Calculated properties

With PBE, we obtain for the (110) surface plane of Pb5S4Te in C2/m (film thickness 8.2 Å) a surface energy of 0.3 J/m2.

With BLYP, we obtain for the (10-10) surface plane of Ta2NbC3 in P-3m1 (film thickness 10.9 Å) a calculated band gap of 0.0 eV.